gas-phase reaction Zn(acac)2(NHMe2) → Zn(acac)2 + HNMe2, acac: acetylacetonato
functional: ωB97M(2)//PBE0-D3(BJ)
remark: not checked against measurements
bond dissociation enthalpy at 298 K: 54.0 kJ mol⁻¹

PH3 on hydroxylated monoclinic HfO2(001) with 7.6 bridging OH per nm², molecular adsorption, coverage 0.95 nm⁻²
functional: rev-vdW-DF2//r²SCAN+rVV10
remark: not checked against measurements
E_ads (negative for stable adsorption): -0.46 eV